{"compound": "Au3InSb2", "space_group": "I4/mmm", "system": "(100) surface, 5.9 Å film", "method": "PBEsol", "work function [eV]": 4.58}
{"compound": "cubic Nb3Pd", "space_group": "Pm-3n, No. 223", "system": "neutral Vac_Nb center, Nb-rich limit, 32-atom supercell", "method": "HSE06", "remark": "doubtful: it includes the strain energy of another functional's geometry", "formation energy [eV]": 2.67}
{"compound": "rhombohedral YSc2Pd4In", "space_group": "R-3m, No. 166", "method": "MACE-MPA-0 (machine-learned potential)", "shear modulus (Hill average) [GPa]": 26.85, "Young's modulus (Hill average) [GPa]": 73.40, "elastic constant C11 [GPa]": 141.4, "elastic constant C12 [GPa]": 77.21, "elastic constant C13 [GPa]": 64.50, "elastic constant C33 [GPa]": 133.6}
{"compound": "monoclinic AlBrI2", "space_group": "Cm, No. 8", "system": "neutral I_Br center, 36-atom host supercell", "method": "HSE06+D3", "mean outward shift of the defect site's first shell of neighbours [Å]": 0.034, "largest shift of a host atom [Å]": 0.059}
{"compound": "monoclinic AgNiO2 (silver nickel oxide)", "space_group": "C2/m, No. 12", "system": "(100)-oriented surface, film thickness 15.6 Å", "method": "r2SCAN+rVV10", "magnetic moment [μB/atom]": 0.25}
{"compound": "Ti2GaN MAX phase", "system": "Ge_Ga center, on 1 of 8 sublattice sites", "method": "PBEsol", "density of states within about 0.4 eV of the Fermi level [states/eV per atom]": 0.433}
{"compound": "monoclinic Sr4Ga2SiGeN2", "space_group": "Pm, No. 6", "method": "PET-OMat-S (machine-learned potential)", "bulk modulus [GPa]": 49}
{"compound": "HfWCr4", "space_group": "F-43m", "system": "neutral W vacancy, 24-atom cell", "method": "r2SCAN", "density of states within about 0.4 eV of the Fermi level [states/eV per atom]": 0.821}
{"compound": "SrSnTeO6", "space_group": "P312", "system": "(11-20) surface, 5.3 Å film", "method": "rVV10", "ionization potential [eV]": 6.26}
{"compound": "orthorhombic Ca2CdAsSb", "space_group": "Cmc21, No. 36", "system": "Al_Cd center, on 1 of 6 sublattice sites", "method": "vdW-DF2", "calculated widest gap near the Fermi level [eV]": 0.478, "calculated gap between filled and empty levels [eV]": 0.000}
{"compound": "monoclinic Y3Ir2Ga9", "space_group": "C2/m, No. 12", "method": "TM", "density of states within about 0.4 eV of the Fermi level [states/eV per atom]": 0.263}
{"compound": "triclinic Cu8GaAl2", "space_group": "P-1, No. 2", "method": "r2SCAN", "formation energy [eV/atom]": -0.15}